DFT results

| Crystal | System | Method | Remark | Thermochemical threshold energy at 0 K [eV] |
|---|---|---|---|---|
| e + BF(OH) → OH + BF+ + 2e (dissociative ionization, gas phase) | - | CCSD(T)//ωB97X-D3(BJ) | not checked against measurements | 15.02 |
| the gas-phase ion-pair formation e⁻ + Mo(NH2) → Mo⁺ + NH2⁻ + e⁻ | - | CCSD(T)//ωB97X-D3(BJ) | not checked against measurements; a structure keeps a stray imaginary mode | 9.06 |
| SiCl(NH2)2⁻ + Cl dissociation channel of electron attachment to an isolated SiCl2(NH2)2 molecule | - | CCSD(T)//ωB97X-D3(BJ) | not checked against measurements | 3.36 |
| the gas-phase dissociative electron attachment e⁻ + PtCl2 → PtCl⁻ + Cl | - | CCSD(T)//ωB97X-D3(BJ) | not checked against measurements | 1.14 |
| reaction NbO(NH2)(g) + e⁻ → NbO⁺(g) + NH2⁻(g) + e⁻ | - | PBE0-D3(BJ)//ωB97X-D3(BJ) | not checked against measurements | 10.23 |
| gas-phase dissociative electron attachment e⁻ + AlHPh → AlPh + H⁻ | - | CCSD(T)//ωB97X-D3(BJ) | not checked against measurements | 1.23 |
| the gas-phase dissociative electron attachment e⁻ + ZnEt(iBu) → Zn(iBu)⁻ + C2H5 | - | ωB97M-V//ωB97X-D3(BJ) | not checked against measurements | 2.06 |
| the gas-phase ion-pair formation e⁻ + CF2=CH → CF2⁺ + CH⁻ + e⁻ | parent molecule: 2,2-difluorovinyl radical | CCSD(T)//ωB97X-D3(BJ) | not checked against measurements | 15.00 |
| the gas-phase dissociative electron attachment e⁻ + NEtMe2 → CH3N(CH2)CH2CH3⁻ + H | parent molecule: ethyldimethylamine | CCSD(T)//ωB97X-D3(BJ) | not checked against measurements | 4.14 |
| TiI + I⁺ + 2e⁻ channel in the electron ionization of gas-phase TiI2 | - | PBE0-D3(BJ)//ωB97X-D3(BJ) | not checked against measurements; includes a large, rough spin-orbit shift | 13.94 |
| gas-phase dissociative electron attachment e⁻ + TaCl4(NEtMe) → TaCl3(NEtMe) + Cl⁻ | - | PBE0-D3(BJ)//ωB97X-D3(BJ) | not checked against measurements | 0.24 |
| electron-impact cracking of IrCl2Br gas to IrCl2⁺ + Br + 2e⁻ | - | r2SCAN-D4//ωB97X-D3(BJ) | not checked against measurements | 12.01 |
| gas-phase dissociative electron attachment e⁻ + Mo(CO)2(CNMe) → Mo(CO)2⁻ + CNMe | CNMe: methyl isocyanide | CCSD(T)//ωB97X-D3(BJ) | not checked against measurements; some of this molecule's thresholds have a large triples correction | 1.09 |
| gas-phase electron-impact dissociative ionization TiCl(NH2) + e⁻ → NH2⁺ + TiCl + 2e⁻ | - | B2GP-PLYP-D3(BJ)//ωB97X-D3(BJ) | not checked against measurements | 15.13 |
| TaHCl2⁻ + H dissociation channel of electron attachment to an isolated TaH2Cl2 molecule | - | r2SCAN-D4//ωB97X-D3(BJ) | not checked against measurements; a ground state's spin is unsure | 1.85 |
| the gas-phase ion-pair formation e⁻ + GeMe2 → GeMe⁺ + CH3⁻ + e⁻ | - | CCSD(T)//ωB97X-D3(BJ) | not checked against measurements; a structure keeps a stray imaginary mode | 9.69 |
| the gas-phase dissociative ionization e⁻ + SiHI → SiI⁺ + H + 2 e⁻ | - | ωB97M-V//ωB97X-D3(BJ) | not checked against measurements | 10.18 |
| gas-phase dissociative ionization e⁻ + AlCl(NMe2) → AlCl + NMe2⁺ + 2 e⁻ | - | ωB97M-V//ωB97X-D3(BJ) | not checked against measurements; unsure, as CCSD(T) disagrees; a ground state's spin is unsure; the ion is taken intact, though it has a lower isomer | 10.51 |
| Fe(CO) + Cl⁺ + 2e⁻ channel in the electron ionization of gas-phase FeCl(CO) | - | B2GP-PLYP-D3(BJ)//ωB97X-D3(BJ) | not checked against measurements; spin-contaminated; a ground state's spin is unsure | 17.28 |
| the gas-phase dissociative electron attachment e⁻ + Sn(SiH3)3 → Sn(SiH3)2 + SiH3⁻ | - | CCSD(T)//ωB97X-D3(BJ) | not checked against measurements | 0.58 |
| gas-phase dissociative ionization e⁻ + BMe2Et → BMe2⁺ + C2H5 + 2 e⁻ | - | CCSD(T)//ωB97X-D3(BJ) | not checked against measurements | 10.33 |
| the gas-phase ion-pair formation e⁻ + SnH2(NHMe2) → SnH2⁻ + HNMe2⁺ + e⁻ | - | CCSD(T)//ωB97X-D3(BJ) | not checked against measurements | 8.20 |
| gas-phase dissociative electron attachment e⁻ + IrCp(OH2) → IrCp⁻ + H2O | - | B2GP-PLYP-D3(BJ)//ωB97X-D3(BJ) | not checked against measurements; a ground state's spin is unsure | -0.22 |
| gas-phase ion-pair formation e⁻ + NMe2Pr → CH2NMe2⁺ + C2H5⁻ + e⁻ | parent molecule: N,N-dimethylpropylamine | CCSD(T)//ωB97X-D3(BJ) | not checked against measurements | 9.08 |
| gas-phase ion-pair dissociation e⁻ + ZrH2F → ZrHF⁺ + H⁻ + e⁻ | - | B2GP-PLYP-D3(BJ)//ωB97X-D3(BJ) | not checked against measurements | 9.63 |
| the gas-phase ion-pair formation e⁻ + ZnCl(NSi2H6) → ZnCl⁻ + NSi2H6⁺ (rearranged) + e⁻ | - | r2SCAN-D4//ωB97X-D3(BJ) | not checked against measurements | 7.62 |
| electron-impact cracking of NiF2 gas to NiF⁺ + F + 2e⁻ | - | ωB97M-V//ωB97X-D3(BJ) | not checked against measurements | 14.24 |
| the gas-phase ion-pair formation e⁻ + nPr → CH3CH2CH⁺ (rearranged) + H⁻ + e⁻ | parent molecule: propyl radical | r2SCAN-D4//ωB97X-D3(BJ) | not checked against measurements | 10.21 |
| dissociative electron attachment to gas-phase CH2SiH3 producing SiH3⁻ and CH2 | parent molecule: silylmethyl radical | B2GP-PLYP-D3(BJ)//ωB97X-D3(BJ) | not checked against measurements | 2.88 |
| gas-phase dissociative ionization e⁻ + ZnEt2(OH2) → ZnEt(OH2) + C2H5⁺ + 2 e⁻ | - | r2SCAN-D4//ωB97X-D3(BJ) | not checked against measurements | 10.94 |
| the gas-phase ion-pair formation e⁻ + InH3(OMe2) → InH2(OMe2)⁺ + H⁻ + e⁻ | - | ωB97M-V//ωB97X-D3(BJ) | not checked against measurements | 7.93 |
| gas-phase dissociative ionization e⁻ + V(iPr)Cl3 → V(iPr)Cl2 + Cl⁺ + 2 e⁻ | - | r2SCAN-D4//ωB97X-D3(BJ) | not checked against measurements | 16.77 |